Simulation summary

trigonal Zn4Hg3CdTe8 in P3m1, #156 was studied in SevenNet-0 (machine-learned potential) (remark: without LO-TO splitting), where its ω_max(Γ) equals 160 1/cm. HfZr3Sb2P2 in P3m1 was studied in DFT-PBEsol (remark: without LO-TO splitting), where its ω_max(Γ) equals 387 1/cm.